DFT results

Ru(0001) surface with a monolayer of hydrogen adsorbed at fcc hollow sites, surface Ru atom (bonded to 2 H and 9 Ru, and to S of the adsorbate; 0.1 Å above the adsorbate-free surface's top heavy atom; one of 2 alike) beside intact adsorbed SO2, at a coverage of 0.99/nm²
functional: r2SCAN on r2SCAN+rVV10 geometries
remark: a bond of the surface opens
Bader charge on Ru in the ground state: 0.16 e
Bader atomic charge q(Ru) in the core-hole final state, hole charge counted: -0.16 e
difference between the highest and lowest initial-state Ru 3d5/2 shifts of like atoms: 0.05 eV